First-principles data

BN, C_{N} in a sheet, 6.25% C-doped by GGA-PBE -> electron affinity 4.85 eV